* Al$_2$As$_2$CuGaS$_2$ (No. 115): HSE06 with spin-orbit coupling theoretical E$_{gap}$ 1.92 eV
* C$_{19}$Sc$_{12}$V$_8$ (No. 166): LDA ΔH$_f$ -0.62 eV atom⁻¹
* ordered K$_{0.5}$Na$_{2.5}$Si$_2$B$_6$ (No. 156): r2SCAN+rVV10 density 2.12 g/cc, energy above the convex hull of competing phases 37 meV per atom, cohesive energy 4.70 eV atom⁻¹
* As$_8$Au$_2$La$_4$Li (No. 1): r²SCAN modulus of rigidity 38 GPa, elastic modulus 96 GPa